First-principles data

| Compound | Symmetry | Case | Theory | Remark | Largest shift of a host atom [Å] |
|---|---|---|---|---|---|
| GeBiSbTe4 | P2 | neutral Sb interstitial, 28-atom cell | r²SCAN | - | 0.338 |
| As<sub>10</sub>Te<sub>3</sub> | #166 | neutral As<sub>i</sub> center, 52-site supercell | r2SCAN+D3(BJ) | - | 0.522 |
| Sn2Ge3SiN8 | R3m | neutral H interstitial, 28-atom cell | r²SCAN | - | 0.365 |
| radium strontium fluoride RaSr<sub>2</sub>F<sub>6</sub> | #139 | neutral H<sub>i</sub> center, 36-site supercell | r²SCAN | - | 0.009 |
| Rb2VBr6 | Fm-3m | neutral Xe interstitial, 36-atom cell | GGA-PBEsol | - | 2.982 |
| K<sub>2</sub>H<sub>2</sub>MnOF<sub>5</sub> | #11 | neutral Mn<sub>i</sub> center, 44-site supercell | GGA-PBEsol | not the ground state | 1.421 |
| hafnium zirconium nitride Hf<sub>4</sub>Zr<sub>3</sub>N<sub>7</sub> | #12 | neutral O<sub>i</sub> center, 42-site supercell | r²SCAN | - | 0.299 |
| SnGe2STe2 | Pm | neutral H interstitial, 24-atom cell | r²SCAN | - | 0.678 |
| CaNi8 | I4/mmm | neutral H interstitial, 27-atom cell | r²SCAN | - | 0.117 |
| Ba-Sr-Ca compound Ba<sub>9</sub>SrCa<sub>2</sub> | #123 | neutral O<sub>i</sub> center, 24-site supercell | r²SCAN | - | 0.500 |
| barium rhodium germanide Ba<sub>2</sub>Rh<sub>5</sub>Ge<sub>4</sub> | #69 | neutral Ba<sub>i</sub> center, 33-site supercell | r²SCAN | - | 1.848 |
| strontium chromium fluoride SrCrF<sub>4</sub> | #140 | neutral V<sub>F</sub> center, 24-site supercell | HSE | - | 0.104 |
| Y8P3Se4S | R-3m | neutral Se interstitial, 32-atom cell | r²SCAN | - | 0.510 |
| CsAlC<sub>2</sub>O<sub>6</sub> | #148 | neutral Ar<sub>i</sub> center, 40-site supercell | HSE | - | 0.337 |
| MgMnCo3O8 | C2 | neutral Mn interstitial, 26-atom cell | GGA-PBEsol | - | 2.022 |
| Hf3Ta2NbC6 | P-1 | neutral O interstitial, 24-atom cell | r²SCAN | - | 0.238 |